Calculated properties

GaAl3P4 in P-43m, Au(Ga), alloy with ordered site occupancies by r2SCAN (remark: this charge state isn't settled) -> d_NN(Au–P) at q = +1 2.45 angstrom, displacement of Au from the lattice site in charge state +1 0.01 angstrom, d_NN(Au–P) at q = 0 2.41 angstrom, displacement of Au from the lattice site in charge state 0 0.13 angstrom
zinc-blende GaP in F-43m, Au on Ga's site by HSE06 (remark: this charge state isn't settled) -> d_NN(Au–P) at q = +1 2.36 angstrom, displacement of Au from the lattice site in charge state +1 0.12 angstrom